DFT results

According to vdW-DF-cx, orthorhombic Ga₃B₅N₆As₂ (No. 25) has a mean density of states in a window of roughly ±0.4 eV centred on EF of 0.223 states/eV per atom.
At the vdW-DF2 level, tetragonal AgSc₅Se₈ (No. 82) (remark: doubtful: it includes the strain energy of another functional's geometry) shows a formation energy of -1.54 eV/atom.
According to r2SCAN meta-GGA, tetragonal ZnPt₃Sc₄ (No. 123) (+1.6% isotropic strain within the (001) plane) has a unit-cell parameter a of 3.388 Å, a unit-cell edge length c of 12.66 Å, a theoretical density of 9.488 g cm⁻³, a mean distance to the closest neighbouring atom of 2.862 Å, a shortest Sc–X distance (X in the first shell) of 2.853 Å and a largest Sc–ligand distance in the first coordination shell of 3.388 Å.
According to r2SCAN+SOC, Ca2La2Pd2CuAg (Cm) (at 1.5 GPa) has a mean density of states in a window of roughly ±0.2 eV centred on EF of 0.660 states/eV per atom.